a learned potential (on structures that it relaxed and DFT didn't) predicts that ε-TiH2 [I4/mmm, #139] (ion: H, by: vacancy, directions: 1) has a vacancy-mediated H migration barrier (MLIP) of 0.53 eV.
the learned potential PET-OMat (on structures that it relaxed and DFT didn't) gives H1 Sb2 V4 [I4/mmm, #139] (ion: H, by: vacancy) a vacancy-mediated H migration barrier (MLIP) of 1.17 eV.